compound & theory & remark & ω_max(Γ) [1/cm] \\
\hline
D03 Ni₃Sn & PBEsol & without LO-TO splitting & 240 \\